First-principles data

A neutral Cd vacancy (V_Cd) in orthorhombic K₂CdSn (Cmcm, orthorhombic) (32-atom cell, from the pure elements) was studied in PET-OMat-S (machine-learned potential), where its formation energy equals 1.1 eV. monoclinic Y₂Mo₂Ge₂C (C2/m, monoclinic) was studied in MACE-MPA-0 (machine-learned potential) (remark: without LO-TO splitting), where its highest-frequency Γ mode without LO–TO splitting equals 620 cm⁻¹. Zr-site Ta (Ta_Zr) (3-fold site) in Zr₃AlC₂ MAX phase (1 in 24) was studied in optB88-vdW (remark: doubtful: it includes the strain energy of another functional's geometry), where its substitutional energy equals 0.2 eV. In-site Ga (Ga_In) (14-fold site) in rhombohedral SrCaLa₂In₄ (R3̄m, rhombohedral) (1 in 16) was studied in DFT (r2SCAN), where its density of states within about 0.4 eV of the Fermi energy equals 0.614 states/eV per atom.